Formula; Symmetry; System; Functional; Result
Ir2RhRuLa8; P2/m; 99Ru Mössbauer spectrum; DFT-r2SCAN; "isomer shift against Ru metal (Ru) 0.41 mm/s; quadrupole coupling (Ru) 0.28 mm/s; field gradient Vzz (Ru) 3.63 ×10²¹ V/m²; field gradient's asymmetry (Ru) 0.61"
RuTlNaCl6; C2; 99Ru Mössbauer spectrum; r2SCAN+rVV10; "isomer shift against Ru metal (Ru) -0.40 mm/s; quadrupole coupling (Ru) 1.51 mm/s; field gradient Vzz (Ru) 19.5 ×10²¹ V/m²; field gradient's asymmetry (Ru) 0.36"
Ru2I3Br3; Pm; 99Ru Mössbauer spectrum; r2SCAN+rVV10; "isomer shift against Ru metal (Ru) -0.68 mm/s; quadrupole coupling (Ru) 1.13 mm/s; field gradient Vzz (Ru) 14.6 ×10²¹ V/m²; field gradient's asymmetry (Ru) 0.29"
AlRu2Sc8; Imm2; 99Ru Mössbauer spectrum; DFT-r2SCAN; "isomer shift against Ru metal (Ru) 0.16 mm/s; quadrupole coupling (Ru) 0.60 mm/s; field gradient Vzz (Ru) 7.77 ×10²¹ V/m²; field gradient's asymmetry (Ru) 0.70"
Al2Ru2Sc; P4/mbm; 99Ru Mössbauer spectrum; DFT-r2SCAN; "isomer shift against Ru metal (Ru) -0.31 mm/s; quadrupole coupling (Ru) 0.68 mm/s; field gradient Vzz (Ru) 8.74 ×10²¹ V/m²; field gradient's asymmetry (Ru) 0.91"
RuZr2Y; Immm; 99Ru Mössbauer spectrum; DFT-r2SCAN; "isomer shift against Ru metal (Ru) 0.08 mm/s; quadrupole coupling (Ru) 0.47 mm/s; field gradient Vzz (Ru) 6.03 ×10²¹ V/m²; field gradient's asymmetry (Ru) 0.83"
Zn2RuLa2; C2/m; 99Ru Mössbauer spectrum; DFT-r2SCAN; "isomer shift against Ru metal (Ru) 0.05 mm/s; quadrupole coupling (Ru) -1.02 mm/s; field gradient Vzz (Ru) -13.1 ×10²¹ V/m²; field gradient's asymmetry (Ru) 0.44"
PtRuY2; P4/mmm; 99Ru Mössbauer spectrum; DFT-r2SCAN; "isomer shift against Ru metal (Ru) -0.23 mm/s; quadrupole coupling (Ru) -0.34 mm/s; field gradient Vzz (Ru) -4.36 ×10²¹ V/m²; field gradient's asymmetry (Ru) 0.00"
ZnMnRuO6; P42nm; 99Ru Mössbauer spectrum; DFT-r2SCAN; "isomer shift against Ru metal (Ru) 0.22 mm/s; quadrupole coupling (Ru) -0.91 mm/s; field gradient Vzz (Ru) -11.7 ×10²¹ V/m²; field gradient's asymmetry (Ru) 0.46"
RuAg2Zn5; I4/mmm; 99Ru Mössbauer spectrum; DFT-r2SCAN; "isomer shift against Ru metal (Ru) -0.66 mm/s; quadrupole coupling (Ru) -0.04 mm/s; field gradient Vzz (Ru) -0.52 ×10²¹ V/m²; field gradient's asymmetry (Ru) 0.00"
Ba2ErRuO6; Fm-3m; 99Ru Mössbauer spectrum; DFT-r2SCAN; "isomer shift against Ru metal (Ru) 0.08 mm/s; quadrupole coupling (Ru) 0.00 mm/s"
VRu2P; Cmcm; 99Ru Mössbauer spectrum; DFT-r2SCAN; "isomer shift against Ru metal (Ru) -0.28 mm/s; quadrupole coupling (Ru) 0.36 mm/s; field gradient Vzz (Ru) 4.69 ×10²¹ V/m²; field gradient's asymmetry (Ru) 0.45"
Ru2ZnSi; Cmcm; 99Ru Mössbauer spectrum; DFT-r2SCAN; "isomer shift against Ru metal (Ru) -0.40 mm/s; quadrupole coupling (Ru) 0.13 mm/s; field gradient Vzz (Ru) 1.65 ×10²¹ V/m²; field gradient's asymmetry (Ru) 0.83"
ZnRuNi2N; P4/mmm; 99Ru Mössbauer spectrum; DFT-r2SCAN; "isomer shift against Ru metal (Ru) -0.50 mm/s; quadrupole coupling (Ru) 0.05 mm/s; field gradient Vzz (Ru) 0.70 ×10²¹ V/m²; field gradient's asymmetry (Ru) 0.00"
VRuB2; Pmc21; 99Ru Mössbauer spectrum; DFT-r2SCAN; "isomer shift against Ru metal (Ru) -0.29 mm/s; quadrupole coupling (Ru) 0.50 mm/s; field gradient Vzz (Ru) 6.50 ×10²¹ V/m²; field gradient's asymmetry (Ru) 0.90"
RhRuFeTi; F-43m; 99Ru Mössbauer spectrum; DFT-r2SCAN; "isomer shift against Ru metal (Ru) -0.17 mm/s; quadrupole coupling (Ru) 0.00 mm/s"
RuLa3Te; Pnma; 99Ru Mössbauer spectrum; r2SCAN+rVV10; "isomer shift against Ru metal (Ru) 0.29 mm/s; quadrupole coupling (Ru) 1.17 mm/s; field gradient Vzz (Ru) 15.1 ×10²¹ V/m²; field gradient's asymmetry (Ru) 0.06"
RuZnCuO4; Imma; 99Ru Mössbauer spectrum; DFT-r2SCAN; "isomer shift against Ru metal (Ru) -0.28 mm/s; quadrupole coupling (Ru) 0.95 mm/s; field gradient Vzz (Ru) 12.3 ×10²¹ V/m²; field gradient's asymmetry (Ru) 0.74"
GaZnIrRu; F-43m; 99Ru Mössbauer spectrum; DFT-r2SCAN; "isomer shift against Ru metal (Ru) -0.65 mm/s; quadrupole coupling (Ru) 0.00 mm/s"
RuNi3La2Ge4; P-4m2; 99Ru Mössbauer spectrum; DFT-r2SCAN; "isomer shift against Ru metal (Ru) -0.37 mm/s; quadrupole coupling (Ru) -0.13 mm/s; field gradient Vzz (Ru) -1.72 ×10²¹ V/m²; field gradient's asymmetry (Ru) 0.00"
Ru2Eu5O12; C2/m; 99Ru Mössbauer spectrum; DFT-r2SCAN; "isomer shift against Ru metal (Ru) -0.08 mm/s; quadrupole coupling (Ru) -0.14 mm/s; field gradient Vzz (Ru) -1.81 ×10²¹ V/m²; field gradient's asymmetry (Ru) 0.94"
RuRaCl6; C2/c; 99Ru Mössbauer spectrum; r2SCAN+rVV10; "isomer shift against Ru metal (Ru) -0.38 mm/s; quadrupole coupling (Ru) 1.30 mm/s; field gradient Vzz (Ru) 16.8 ×10²¹ V/m²; field gradient's asymmetry (Ru) 0.09"
Ca2RuIrO6; C2/m; 99Ru Mössbauer spectrum; DFT-r2SCAN; "isomer shift against Ru metal (Ru) -0.22 mm/s; quadrupole coupling (Ru) 0.91 mm/s; field gradient Vzz (Ru) 11.7 ×10²¹ V/m²; field gradient's asymmetry (Ru) 0.24"
In5RuZr; P4/mmm; 99Ru Mössbauer spectrum; DFT-r2SCAN; "isomer shift against Ru metal (Ru) -0.66 mm/s; quadrupole coupling (Ru) 0.15 mm/s; field gradient Vzz (Ru) 1.92 ×10²¹ V/m²; field gradient's asymmetry (Ru) 0.00"
IrRuV2; Immm; 99Ru Mössbauer spectrum; DFT-r2SCAN; "isomer shift against Ru metal (Ru) 0.01 mm/s; quadrupole coupling (Ru) 0.15 mm/s; field gradient Vzz (Ru) 1.92 ×10²¹ V/m²; field gradient's asymmetry (Ru) 0.90"
RuLiF4; P2_1/c; 99Ru Mössbauer spectrum; DFT-r2SCAN; "isomer shift against Ru metal (Ru) -0.78 mm/s; quadrupole coupling (Ru) -1.19 mm/s; field gradient Vzz (Ru) -15.4 ×10²¹ V/m²; field gradient's asymmetry (Ru) 0.63"
Ru2Li3O6; C2/m; 99Ru Mössbauer spectrum; DFT-r2SCAN; "isomer shift against Ru metal (Ru) -0.09 mm/s; quadrupole coupling (Ru) 0.57 mm/s; field gradient Vzz (Ru) 7.34 ×10²¹ V/m²; field gradient's asymmetry (Ru) 0.57"
RuAg3F8; C222; 99Ru Mössbauer spectrum; DFT-r2SCAN; "isomer shift against Ru metal (Ru) -0.17 mm/s; quadrupole coupling (Ru) 0.74 mm/s; field gradient Vzz (Ru) 9.57 ×10²¹ V/m²; field gradient's asymmetry (Ru) 0.25"
Ru2ZrSc3; P4/mmm; 99Ru Mössbauer spectrum; DFT-r2SCAN; "isomer shift against Ru metal (Ru) -0.08 mm/s; quadrupole coupling (Ru) 0.21 mm/s; field gradient Vzz (Ru) 2.72 ×10²¹ V/m²; field gradient's asymmetry (Ru) 0.00"
BaY3Ru; P63/mmc; 99Ru Mössbauer spectrum; DFT-r2SCAN; "isomer shift against Ru metal (Ru) 0.15 mm/s; quadrupole coupling (Ru) -0.60 mm/s; field gradient Vzz (Ru) -7.72 ×10²¹ V/m²; field gradient's asymmetry (Ru) 0.00"
ZnRuMg; Imma; 99Ru Mössbauer spectrum; DFT-r2SCAN; "isomer shift against Ru metal (Ru) -0.13 mm/s; quadrupole coupling (Ru) 0.55 mm/s; field gradient Vzz (Ru) 7.07 ×10²¹ V/m²; field gradient's asymmetry (Ru) 0.82"
RuSi; Pnma; 99Ru Mössbauer spectrum; DFT-r2SCAN; "isomer shift against Ru metal (Ru) -0.33 mm/s; quadrupole coupling (Ru) 0.46 mm/s; field gradient Vzz (Ru) 5.91 ×10²¹ V/m²; field gradient's asymmetry (Ru) 0.62"